Q: What does PBEsol give for a neutral missing indium atom in Au₂Zn₂In (P4/mbm) (30-atom supercell)?
A: The DOS near E_F (about ±0.4 eV) is 0.294 states/eV per atom.